Simulation summary

r2SCAN+rVV10 run on shorted capacitor of tetragonal (P4mm) PbTiO3 (001) on SrO-ended SrRuO3(001) and under Ir(001), 17 cation planes thick, ending in TiO2, cubic perovskite SrRuO3 and fcc Ir strained to fit the film, abrupt single-domain model, polarized away from the top interface, reached by spontaneous reversal from the opposite polarity, planes counted from the interface that the polarization points away from (remark: not checked against measurements) finished: local cation–anion polar displacement normal to the interface at cation plane 7 = 0.28 Å, local cation–anion polar displacement normal to the interface at cation plane 8 = 0.36 Å, local cation–anion polar displacement normal to the interface at cation plane 9 = 0.28 Å, local cation–anion polar displacement normal to the interface at cation plane 10 = 0.36 Å, local cation–anion polar displacement normal to the interface at cation plane 11 = 0.28 Å, local cation–anion polar displacement normal to the interface at cation plane 12 = 0.36 Å
r2SCAN+rVV10 run on shorted metal/ferroelectric/metal capacitor with P4mm BaTiO3 (001) on SrO-ended SrRuO3(001) (bottom) and under SrO-ended SrMoO3(001) (top), 17 cation planes thick, ending in TiO2, cubic perovskite SrRuO3 and cubic perovskite SrMoO3 strained to fit the film, abrupt single-domain model, polarized away from the top interface, planes counted from the interface that the polarization points away from (remark: not checked against measurements) finished: local cation–anion polar displacement normal to the interface at cation plane 7 = 0.13 Å, local cation–anion polar displacement normal to the interface at cation plane 8 = 0.11 Å, local cation–anion polar displacement normal to the interface at cation plane 9 = 0.13 Å, local cation–anion polar displacement normal to the interface at cation plane 10 = 0.11 Å, local cation–anion polar displacement normal to the interface at cation plane 11 = 0.13 Å, local cation–anion polar displacement normal to the interface at cation plane 12 = 0.11 Å
r2SCAN+rVV10 run on a shorted capacitor of polar (Pca21) Hf0.5Zr0.5O2 (001) between N-ended TiN(111) electrodes, 8 cation planes thick, ordered alloy, rock-salt TiN strained to fit the film, abrupt single-domain model, polarization counted from cubic fluorite, with 1 O added for each outermost cation at its top interface, polarized away from the top interface, planes counted from the interface that the polarization points away from (remark: not checked against measurements; an electrode reconstructed) finished: local cation–anion polar displacement normal to the interface at cation plane 7 = 0.36 Å
r2SCAN+rVV10 run on shorted capacitor of wurtzite Al0.67Sc0.33N (0001) on Pt(111) and under Nb-ended NbN(111), 8 cation planes thick, ordered alloy with zigzag chains of the rarer cation, fcc Pt and rock-salt NbN strained to fit the film, abrupt single-domain model, polarized away from the top interface, planes counted from the interface that the polarization points away from (remark: not checked against measurements; the top electrode is strained by up to 5.0%) finished: local cation–anion polar displacement normal to the interface at cation plane 7 = 0.53 Å, local cation–anion polar displacement normal to the interface at cation plane 8 = 0.58 Å
r2SCAN+rVV10 run on a shorted capacitor of tetragonal (P4mm) PbZr0.5Ti0.5O3 (001) between Ir-ended IrAl(001) electrodes, 16 cation planes thick, ending in (Zr,Ti)O2 below and PbO above, ordered alloy, CsCl-type IrAl strained to fit the film, abrupt single-domain model, polarized toward the top interface, planes counted from the interface that the polarization points away from (remark: not checked against measurements; the electrode is strained by up to 5.7%) finished: local cation–anion polar displacement normal to the interface at cation plane 7 = 0.36 Å, local cation–anion polar displacement normal to the interface at cation plane 8 = 0.48 Å, local cation–anion polar displacement normal to the interface at cation plane 9 = 0.36 Å, local cation–anion polar displacement normal to the interface at cation plane 10 = 0.48 Å, local cation–anion polar displacement normal to the interface at cation plane 11 = 0.36 Å, local cation–anion polar displacement normal to the interface at cation plane 12 = 0.48 Å
r2SCAN+rVV10 run on (0001)-oriented wurtzite-type Al0.86Sc0.14N between Ti(0001) electrodes at zero bias, 8 cation planes thick, ordered alloy with zigzag chains of the rarer cation, hcp Ti strained to fit the film, single domain, planes counted from the interface that the polarization points away from (remark: not checked against measurements; an interface reacted) finished: local cation–anion polar displacement normal to the interface at cation plane 7 = 0.59 Å, local cation–anion polar displacement normal to the interface at cation plane 8 = 0.61 Å
r2SCAN+rVV10 run on tetragonal P4mm BaTiO3(001) ferroelectric capacitor with Cr(001) electrodes under short-circuit boundary conditions, 17 cation planes thick, ending in BaO, bcc Cr strained to fit the film, started as one domain, polarity named as it started, planes counted from the interface that the polarization points away from (remark: not checked against measurements; the film split into two opposed domains, so its polarization and field are only means) finished: local cation–anion polar displacement normal to the interface at cation plane 7 = 0.09 Å, local cation–anion polar displacement normal to the interface at cation plane 8 = 0.08 Å, local cation–anion polar displacement normal to the interface at cation plane 9 = 0.03 Å, local cation–anion polar displacement normal to the interface at cation plane 10 = -0.01 Å, local cation–anion polar displacement normal to the interface at cation plane 11 = -0.05 Å, local cation–anion polar displacement normal to the interface at cation plane 12 = -0.10 Å
r2SCAN+rVV10 run on a shorted capacitor of wurtzite Al0.67Sc0.33N (0001) on Pt(111) and under Pd(111), 8 cation planes thick, ordered alloy with zigzag chains of the rarer cation, fcc Pt and fcc Pd strained to fit the film, abrupt single-domain model, polarized away from the top interface, planes counted from the interface that the polarization points away from (remark: not checked against measurements) finished: local cation–anion polar displacement normal to the interface at cation plane 7 = 0.51 Å, local cation–anion polar displacement normal to the interface at cation plane 8 = 0.56 Å